Computed values

Task: estimate the DFT (r2SCAN) result for Ca7CuPt24O48 (Cmmm).
Answer: compression modulus 209 GPa